DFT results

compound; space group; case; experimental value; theory; remark; theoretical band gap [eV]
SrCa₂PSb; P4mm, #99; -; -; hybrid DFT (HSE06); -; 2.1
titanium tantalum niobium carbide Ti₂TaNbC₄; P4mm, #99; (110) surface, 4.4 Å slab; -; hybrid DFT (HSE06); -; 0.0
SrCaW2O8; P2; -; -; DD-r²SCANH; -; 5.7
intermetallic TaNb₂Ru₅; Pbam, #55; (100) surface, 8.1 Å slab; -; hybrid DFT (HSE06); -; 0.0
aluminum arsenide AlAs; -; -; band gap 2.16 eV (298 K); PBE0@PBE; -; 2.7
Cu3O2F2; P21/c; (010) surface, 12.0 Å film; -; hybrid DFT (HSE06); -; 3.0
intermetallic InGa₂Sn; P4/nmm, #129; (100) surface, 7.4 Å slab; -; DFT (LDA); -; 0.0
intermetallic Au₂In₆Sn; P-3m1, #164; -; -; DFT (r2SCAN); -; 0.0
intermetallic BaSrAu₂Sn; C2, #5; -; -; hybrid DFT (HSE06); -; 0.0
potassium copper chloride KCuCl₂; R-3m, #166; (11-20) surface, 9.7 Å slab; -; hybrid DFT (HSE06); -; 4.8
perovskite YbVO₃; -; (001) surface, 7.8 Å slab; -; DFT-PBEsol; -; 0.0
neptunium iodide NpI₃; Cmcm, #63; -; -; rVV10+SOC; doubtful: the cells may be in different spin or electronic states, so their differences needn't come from the stated change; 0.3
HgZn₃STe₃; Amm2, #38; (010) surface, 8.5 Å slab; -; DFT-PBEsol; -; 0.3
hafnium cobalt silicide HfCoSi₂; Cmcm, #63; (100) surface, 9.3 Å slab; -; DFT (r2SCAN); -; 0.0
intermetallic Co₃Zn; R-3m, #166; (11-20) surface, 7.5 Å slab; -; hybrid DFT (HSE06); -; 0.0
intermetallic Ti₂Ru; Cmcm, #63; (010) surface, 19.8 Å slab; -; DFT (r2SCAN); -; 0.0
magnesium iridium silicide Mg₂Ir₂Si; P4/mbm, #127; (100) surface, 6.1 Å slab; -; hybrid DFT (HSE06); -; 0.0
cesium potassium rhodium fluoride CsKRhF₆; P3m1, #156; -; -; OFR2; doubtful: the gap is so narrow that the bands may be crossed or inverted; 0.1
praseodymium cobalt silicide PrCo₂Si₂; I4/mmm, #139; -; -; MS-PBEl; -; 0.0
mercury selenide HgSe; C2, #5; -; HgSe (F-43m): band gap 0.0 eV (zero-gap material); r²SCAN+D3(BJ); -; 1.0
intermetallic V₂IrRh₅; Amm2, #38; -; -; HSE12s; -; 0.0
ZnCd₇S₂Se₄Te₂; Imm2, #44; -; -; DFT-PBEsol; -; 0.0
Ag₄ZnCdGe₂Se₆Te₂; Pm, #6; -; -; DFT (LDA); -; 0.0
ordered Zr₀.₆Ti₀.₄S₂; C2/m, #12; atomically thin sheet, 2L; -; MS1; -; 1.0
Pt16BiSb; C2/m; -; -; OFR2; -; 0.0
Rb₂NiBr₄Cl₂; I4/mmm, #139; -; -; hybrid DFT (HSE06); -; 0.8
Au₂GeSb; Pmmn, #59; (100) surface, 12.5 Å slab; -; DFT-PBEsol; -; 0.0
strontium iridium arsenide SrIr₂As₂; I4/mmm, #139; (100) surface, 8.1 Å slab; -; DFT (LDA); -; 0.0
In₅Ga₃P₄As₄; Cm, #8; -; -; B3LYP; -; 1.3
MnPtF6; R-3; -; -; HSE12s; not the ground state; 3.3
intermetallic Fe₂Pd₆Cu; Fmmm, #69; (100) surface, 5.8 Å slab; -; hybrid DFT (HSE06); -; 0.0
KBS₂; R-3c, #167; (11-20) surface, 7.8 Å slab; -; HSE12s; -; 3.9